Zn4InAl5S12 in P1, (110) surface
functional: r²SCAN
specific surface energy: 0.56 J/m²